Task: estimate the DFT-r2SCAN result for Sn2Zn3Rh2 [P63/mmc].
Answer: average Rh Bader charge -0.95 e, average Zn Bader charge 0.30 e and average Sn Bader charge 0.49 e

Q: What does r2SCAN+rVV10 give for Bi2In2Cs2O [C2/m]?
A: The average Cs Bader charge is 0.73 e, the average In Bader charge is 0.69 e, the average Bi Bader charge is -0.75 e and the average O Bader charge is -1.33 e.

Task: estimate the DFT-r2SCAN result for PtFe3Sc2 [P63/mmc].
Answer: average Sc Bader charge 1.50 e, average Fe Bader charge -0.35 e and average Pt Bader charge -1.96 e

Q: What does DFT-r2SCAN give for Mo2V4Ge3C3 [C2/c]?
A: The average V Bader charge is 1.28 e, the average Mo Bader charge is 0.97 e, the average Ge Bader charge is -0.69 e and the average C Bader charge is -1.67 e.

Task: estimate the DFT-r2SCAN result for Eu2CN2Cl2 [C2/m].
Answer: average Eu Bader charge 1.60 e, average C Bader charge 1.72 e, average N Bader charge -1.64 e and average Cl Bader charge -0.81 e

Q: What does DFT-r2SCAN give for La6RuIr2Pt [R3]?
A: The average La Bader charge is 1.22 e, the average Ru Bader charge is -1.75 e, the average Ir Bader charge is -1.93 e and the average Pt Bader charge is -1.72 e.

Q: What does r2SCAN+rVV10 give for IBr [Cmcm]?
A: The average I Bader charge is 0.23 e and the average Br Bader charge is -0.23 e.

Q: What does DFT-r2SCAN give for Li3Ag4Zn2 [P-3m1]?
A: The average Li Bader charge is 0.85 e, the average Ag Bader charge is -0.64 e and the average Zn Bader charge is -0.01 e.

Q: What does DFT-r2SCAN give for IrBiAc2O8 [P-1]?
A: The average Bi Bader charge is 2.50 e, the average Ac Bader charge is 2.35 e, the average Ir Bader charge is 2.03 e and the average O Bader charge is -1.15 e.

Task: estimate the DFT-r2SCAN result for AgRuCl6 [R-3].
Answer: average Ag Bader charge 0.75 e, average Ru Bader charge 1.53 e and average Cl Bader charge -0.38 e

Task: estimate the DFT-r2SCAN result for Mn4WTa [P-3m1].
Answer: average Ta Bader charge 0.71 e, average W Bader charge -0.11 e and average Mn Bader charge -0.15 e

Q: What does DFT-r2SCAN give for Au4AgLa2Ge3 [P-4m2]?
A: The average La Bader charge is 1.68 e, the average Ag Bader charge is -0.07 e, the average Au Bader charge is -0.85 e and the average Ge Bader charge is 0.04 e.